rev-vdW-DF2 predicts that solid Pb(C4H10NS)2 (C4H10NS has SMILES CN(C)CC[S-]) (molecular crystal, space group P212121, 4 formula units per primitive cell, an ordered model of a disordered crystal) (remark: this method missed its lab check on differences between like compounds; this functional's sublimation energies depend on the pseudopotentials) has a static sublimation energy (no vibrations) of 128.8 kJ/mol, a sublimation enthalpy at 298 K of 125.2 kJ/mol, an energy to separate the crystal into unrelaxed molecules of 136.3 kJ/mol and an energy change of a free molecule on relaxing from its shape in the crystal of -7.5 kJ/mol.

HSE06 (partly with r2SCAN force constants) + T-matrix and Boltzmann transport gives an iridium dopant on an aluminum site in wurtzite aluminum nitride (defect conc. 1E20/cm3, q = -1, 3 unpaired e⁻, directional avg., excl. free-carrier scattering) (remark: the same calculation in r2SCAN missed its lab check on dopants that give free carriers; the defect's scattering is probably a little low; leaves out scattering by the defect's spin or reorientation) a lattice thermal conductivity at 300 K (with only the defect's force-constant change) of 167 W/(m K).